When CaCu2O3 [Pmmn] is calculated with SG4, the volume is 12.2 Å³/atom.
We ran SevenNet-l3i5 (machine-learned potential) on trigonal CuF6InRb [P312] and found that its lowest optical phonon at the zone centre (negative if imaginary) is -113.5 cm⁻¹.
We ran HSE12 on tetragonal Co5CuPt [I4mm] (+2.25% shear strain between [110] and [001]) (remark: doubtful: the cells may be in different spin or electronic states, so their differences needn't come from the stated change) and found that its net magnetic moment is 1.45 μB/atom.
When rhombohedral Al2BaHfO6 [R-3] is calculated with DFT (PBEsol), the formation energy is -3.21 eV/atom.